Crystal, Case, Functional, Remark, ⁶⁹Ga quadrupole coupling constant [MHz], Spin density integrated over the atom's Voronoi cell [electrons]
gallium mononitride (GaN), "F interstitial defect neighboring As at the N position, charge 0, spin 1/2, about Cs symmetry, nucleus: Ga with 3 N at 1.90 to 1.92 Å and 1 As at 2.31 Å, 2.31 Å from the atom with the most spin", DD-PBE0 on HSE06 geometries, this charge is never the stable one, 39.7, 0.123